Simulation summary

We ran r2SCAN+rVV10 on Cs2NaAlAs2 (Ibam) and found that its electron density-of-states effective mass is 0.66 m₀, its effective density of states at the conduction band edge at 300 K is 1.3e+19 per cm³, its splitting between the lowest and second-lowest conduction bands is 0.09 eV, its effective mass of a hole (m*_h) is 2.1 m₀, its hole DOS mass m_dh is 3.7 m₀ and its effective density of states at the valence band edge at 300 K is 1.8e+20 per cm³.

When Rb4Ac3InO8 (No. 166) is calculated with DFT-r2SCAN, the electron density-of-states effective mass is 0.34 m₀, the effective density of states at the conduction band edge at 300 K is 5e+18 per cm³, the splitting between the lowest and second-lowest conduction bands is 1.45 eV, the effective mass of a hole (m*_h) is 1.6 m₀, the hole DOS mass m_dh is 2.6 m₀ and the effective density of states at the valence band edge at 300 K is 1e+20 per cm³.

We ran r2SCAN+U on FeAlCrO4 (No. 15) and found that its electron density-of-states effective mass is 0.69 m₀, its effective density of states at the conduction band edge at 300 K is 1.4e+19 per cm³, its energy separation to the next conduction band of the same spin is 0.18 eV, its ΔE from CBM to opposite-spin CBM is 0.65 eV, its effective mass of a hole (m*_h) is 6.8 m₀ and its hole DOS mass m_dh is 8.0 m₀.

We ran r2SCAN+U on Ca2MnF6 (P42/mnm) and found that its electron density-of-states effective mass is 0.37 m₀, its effective density of states at the conduction band edge at 300 K is 5.6e+18 per cm³, its energy separation to the next conduction band of the same spin is 1.23 eV, its ΔE from CBM to opposite-spin CBM is 0.34 eV, its effective mass of a hole (m*_h) is 7.1 m₀ and its hole DOS mass m_dh is 12 m₀.

We ran DFT-r2SCAN on Ba3MgRe2O9 (No. 164) and found that its electron density-of-states effective mass is 4.5 m₀, its effective density of states at the conduction band edge at 300 K is 2.4e+20 per cm³, its energy separation to the next conduction band of the same spin is 0.01 eV, its effective mass of a hole (m*_h) is 2.1 m₀, its hole DOS mass m_dh is 5.4 m₀ and its effective density of states at the valence band edge at 300 K is 3.1e+20 per cm³.

We ran r2SCAN+rVV10 on Cm2SiCl2 (No. 164) and found that its electron density-of-states effective mass is 0.62 m₀, its effective density of states at the conduction band edge at 300 K is 1.2e+19 per cm³, its energy separation to the next conduction band of the same spin is 0.00 eV, its effective mass of a hole (m*_h) is 1.2 m₀, its hole DOS mass m_dh is 2.4 m₀ and its effective density of states at the valence band edge at 300 K is 9.6e+19 per cm³.

When Mg3Al2Si3O12 (Ia-3d) is calculated with DFT-r2SCAN, the electron density-of-states effective mass is 0.41 m₀, the effective density of states at the conduction band edge at 300 K is 6.6e+18 per cm³, the splitting between the lowest and second-lowest conduction bands is 2.12 eV, the effective mass of a hole (m*_h) is 8.2 m₀, the hole DOS mass m_dh is 13 m₀ and the effective density of states at the valence band edge at 300 K is 1.1e+21 per cm³.

We ran r2SCAN+rVV10 on Rb2PbZnCl6 (R-3) and found that its electron density-of-states effective mass is 0.85 m₀, its effective density of states at the conduction band edge at 300 K is 2e+19 per cm³, its splitting between the lowest and second-lowest conduction bands is 1.62 eV, its effective mass of a hole (m*_h) is 0.83 m₀, its hole DOS mass m_dh is 2.2 m₀ and its effective density of states at the valence band edge at 300 K is 8.3e+19 per cm³.

When Mg2Nb2VO8 (No. 15) is calculated with r2SCAN+U, the electron density-of-states effective mass is 8.3 m₀, the effective density of states at the conduction band edge at 300 K is 6e+20 per cm³, the energy separation to the next conduction band of the same spin is 0.01 eV, the effective mass of a hole (m*_h) is 12 m₀, the hole DOS mass m_dh is 13 m₀ and the effective density of states at the valence band edge at 300 K is 1.2e+21 per cm³.

When LiScCoSb (No. 216) is calculated with DFT-r2SCAN, the electron density-of-states effective mass is 3.4 m₀, the effective density of states at the conduction band edge at 300 K is 1.6e+20 per cm³, the splitting between the lowest and second-lowest conduction bands is 1.05 eV, the effective mass of a hole (m*_h) is 0.68 m₀, the hole DOS mass m_dh is 4.1 m₀ and the effective density of states at the valence band edge at 300 K is 2.1e+20 per cm³.

When FrCdAuS2 (No. 67) is calculated with r2SCAN+rVV10, the electron density-of-states effective mass is 0.65 m₀, the effective density of states at the conduction band edge at 300 K is 1.3e+19 per cm³, the splitting between the lowest and second-lowest conduction bands is 0.27 eV, the effective mass of a hole (m*_h) is 0.85 m₀, the hole DOS mass m_dh is 0.93 m₀ and the effective density of states at the valence band edge at 300 K is 2.3e+19 per cm³.

When MgAl2TeS6 (No. 15) is calculated with DFT-r2SCAN, the electron density-of-states effective mass is 2.5 m₀, the effective density of states at the conduction band edge at 300 K is 1e+20 per cm³, the splitting between the lowest and second-lowest conduction bands is 0.05 eV, the effective mass of a hole (m*_h) is 1.4 m₀, the hole DOS mass m_dh is 2.9 m₀ and the effective density of states at the valence band edge at 300 K is 1.2e+20 per cm³.

When Ba2Ag2SbP (No. 187) is calculated with r2SCAN+rVV10, the electron density-of-states effective mass is 1.1 m₀, the effective density of states at the conduction band edge at 300 K is 2.8e+19 per cm³, the splitting between the lowest and second-lowest conduction bands is 0.06 eV, the effective mass of a hole (m*_h) is 0.20 m₀, the hole DOS mass m_dh is 0.40 m₀ and the effective density of states at the valence band edge at 300 K is 6.5e+18 per cm³.

We ran r2SCAN+rVV10 on Cs8HBr4Cl3 (No. 166) and found that its electron density-of-states effective mass is 0.56 m₀, its effective density of states at the conduction band edge at 300 K is 1e+19 per cm³, its splitting between the lowest and second-lowest conduction bands is 0.11 eV, its effective mass of a hole (m*_h) is 16 m₀, its hole DOS mass m_dh is 9.9 m₀ and its effective density of states at the valence band edge at 300 K is 7.8e+20 per cm³.

When Rb2PuO2F4 (No. 12) is calculated with DFT-r2SCAN, the electron density-of-states effective mass is 21 m₀, the effective density of states at the conduction band edge at 300 K is 2.4e+21 per cm³, the energy separation to the next conduction band of the same spin is 0.25 eV, the ΔE from CBM to opposite-spin CBM is 0.36 eV, the hole DOS mass m_dh is 21 m₀ and the effective density of states at the valence band edge at 300 K is 2.4e+21 per cm³.

We ran r2SCAN+rVV10 on KAgCdSe2 (No. 67) and found that its electron density-of-states effective mass is 0.29 m₀, its effective density of states at the conduction band edge at 300 K is 3.9e+18 per cm³, its splitting between the lowest and second-lowest conduction bands is 0.73 eV, its effective mass of a hole (m*_h) is 0.77 m₀, its hole DOS mass m_dh is 0.96 m₀ and its effective density of states at the valence band edge at 300 K is 2.3e+19 per cm³.

When BaSrBiInO6 (No. 216) is calculated with DFT-r2SCAN, the electron density-of-states effective mass is 0.13 m₀, the effective density of states at the conduction band edge at 300 K is 1.2e+18 per cm³, the effective mass of a hole (m*_h) is 2.2 m₀, the hole DOS mass m_dh is 6.6 m₀, the effective density of states at the valence band edge at 300 K is 4.3e+20 per cm³ and the energy spacing of the two uppermost valence bands is 0.00 eV.

We ran r2SCAN+U on Ca2NbMoO6 (P21/c) and found that its electron density-of-states effective mass is 1.6 m₀, its effective density of states at the conduction band edge at 300 K is 5.1e+19 per cm³, its energy separation to the next conduction band of the same spin is 0.19 eV, its effective mass of a hole (m*_h) is 3.7 m₀, its hole DOS mass m_dh is 4.5 m₀ and its effective density of states at the valence band edge at 300 K is 2.4e+20 per cm³.

We ran r2SCAN+rVV10 on KSrHgBi (No. 216) and found that its electron density-of-states effective mass is 1.4 m₀, its effective density of states at the conduction band edge at 300 K is 4.2e+19 per cm³, its splitting between the lowest and second-lowest conduction bands is 0.26 eV, its effective mass of a hole (m*_h) is 0.35 m₀, its hole DOS mass m_dh is 2.0 m₀ and its effective density of states at the valence band edge at 300 K is 7.3e+19 per cm³.

We ran r2SCAN+rVV10 on Nb(O2)F5 (No. 44) and found that its electron density-of-states effective mass is 12 m₀, its effective density of states at the conduction band edge at 300 K is 1e+21 per cm³, its energy separation to the next conduction band of the same spin is 0.00 eV, its hole DOS mass m_dh is 49 m₀, its effective density of states at the valence band edge at 300 K is 8.6e+21 per cm³ and its E(VB) − E(VB−1) in the spin channel of the valence-band maximum is 0.01 eV.

We ran r2SCAN+rVV10 on NaScBr3 (No. 2) and found that its electron density-of-states effective mass is 7.9 m₀, its effective density of states at the conduction band edge at 300 K is 5.5e+20 per cm³, its energy separation to the next conduction band of the same spin is 0.00 eV, its effective mass of a hole (m*_h) is 10 m₀, its hole DOS mass m_dh is 6.1 m₀ and its effective density of states at the valence band edge at 300 K is 3.8e+20 per cm³.

We ran DFT-r2SCAN on Co3IrSb12 (No. 148) and found that its electron density-of-states effective mass is 0.18 m₀, its effective density of states at the conduction band edge at 300 K is 1.9e+18 per cm³, its splitting between the lowest and second-lowest conduction bands is 0.16 eV, its effective mass of a hole (m*_h) is 0.10 m₀, its hole DOS mass m_dh is 0.086 m₀ and its effective density of states at the valence band edge at 300 K is 6.3e+17 per cm³.

When Rb3Ce2AcSe6 (No. 12) is calculated with r2SCAN+rVV10, the electron density-of-states effective mass is 24 m₀, the effective density of states at the conduction band edge at 300 K is 2.9e+21 per cm³, the energy separation to the next conduction band of the same spin is 0.00 eV, the hole DOS mass m_dh is 30 m₀, the effective density of states at the valence band edge at 300 K is 4.2e+21 per cm³ and the E(VB) − E(VB−1) in the spin channel of the valence-band maximum is 1.54 eV.

When C10H4S4 (No. 20) is calculated with r2SCAN+rVV10, the electron density-of-states effective mass is 12 m₀, the effective density of states at the conduction band edge at 300 K is 1e+21 per cm³, the splitting between the lowest and second-lowest conduction bands is 0.00 eV, the effective mass of a hole (m*_h) is 4.7 m₀, the hole DOS mass m_dh is 7.7 m₀ and the effective density of states at the valence band edge at 300 K is 5.4e+20 per cm³.

When Ba4La2Cu2O9 (No. 118) is calculated with DFT-r2SCAN, the electron density-of-states effective mass is 8.9 m₀, the effective density of states at the conduction band edge at 300 K is 6.6e+20 per cm³, the energy separation to the next conduction band of the same spin is 0.00 eV, the effective mass of a hole (m*_h) is 1.2 m₀, the hole DOS mass m_dh is 5.5 m₀ and the effective density of states at the valence band edge at 300 K is 3.3e+20 per cm³.

We ran r2SCAN+rVV10 on KSrHgSb (F-43m) and found that its electron density-of-states effective mass is 1.9 m₀, its effective density of states at the conduction band edge at 300 K is 6.4e+19 per cm³, its splitting between the lowest and second-lowest conduction bands is 0.12 eV, its effective mass of a hole (m*_h) is 0.35 m₀, its hole DOS mass m_dh is 1.9 m₀ and its effective density of states at the valence band edge at 300 K is 6.7e+19 per cm³.

We ran r2SCAN+rVV10 on C5H2AgN5 (Pna21) and found that its electron density-of-states effective mass is 10 m₀, its effective density of states at the conduction band edge at 300 K is 8.3e+20 per cm³, its splitting between the lowest and second-lowest conduction bands is 0.00 eV, its effective mass of a hole (m*_h) is 6.1 m₀, its hole DOS mass m_dh is 8.0 m₀ and its effective density of states at the valence band edge at 300 K is 5.6e+20 per cm³.

When HfTiO4 (No. 18) is calculated with DFT-r2SCAN, the electron density-of-states effective mass is 6.4 m₀, the effective density of states at the conduction band edge at 300 K is 4.1e+20 per cm³, the splitting between the lowest and second-lowest conduction bands is 0.00 eV, the effective mass of a hole (m*_h) is 2.9 m₀, the hole DOS mass m_dh is 3.1 m₀ and the effective density of states at the valence band edge at 300 K is 1.4e+20 per cm³.

We ran r2SCAN+rVV10 on C10H9O3N2Cl·H2O (No. 1) and found that its electron density-of-states effective mass is 3.4 m₀, its effective density of states at the conduction band edge at 300 K is 1.6e+20 per cm³, its splitting between the lowest and second-lowest conduction bands is 1.07 eV, its effective mass of a hole (m*_h) is 4.1 m₀, its hole DOS mass m_dh is 7.7 m₀ and its effective density of states at the valence band edge at 300 K is 5.3e+20 per cm³.

When SrGdCrO4 (No. 107) is calculated with r2SCAN+U, the electron density-of-states effective mass is 1.5 m₀, the effective density of states at the conduction band edge at 300 K is 4.5e+19 per cm³, the energy separation to the next conduction band of the same spin is 0.19 eV, the effective mass of a hole (m*_h) is 3.4 m₀, the hole DOS mass m_dh is 6.2 m₀ and the effective density of states at the valence band edge at 300 K is 3.9e+20 per cm³.

We ran DFT-r2SCAN on Na6ZnS4 (No. 186) and found that its electron density-of-states effective mass is 0.30 m₀, its effective density of states at the conduction band edge at 300 K is 4.2e+18 per cm³, its splitting between the lowest and second-lowest conduction bands is 1.25 eV, its effective mass of a hole (m*_h) is 1.3 m₀, its hole DOS mass m_dh is 1.8 m₀ and its effective density of states at the valence band edge at 300 K is 6.2e+19 per cm³.

When Tl2U2HfSe6 (No. 12) is calculated with r2SCAN+rVV10, the electron density-of-states effective mass is 0.67 m₀, the effective density of states at the conduction band edge at 300 K is 1.4e+19 per cm³, the energy separation to the next conduction band of the same spin is 0.18 eV, the ΔE from CBM to opposite-spin CBM is 0.30 eV, the effective mass of a hole (m*_h) is 1.4 m₀ and the hole DOS mass m_dh is 1.9 m₀.